Within DFT-r2SCAN, P incorporated on the O sublattice in monoclinic hafnium dioxide (O site with CN = 3, charge q = +1, P off-site after optimization, akin to a close interstitial–vacancy pair) is found to have a d(P–Hf) for the 4th closest Hf atom among the neighbours of P and of its initial site of 3.22 angstrom and a stretching constant k(P–Hf) for the 4th nearest Hf among atoms neighboring P or its starting site of 0.5 eV/Å².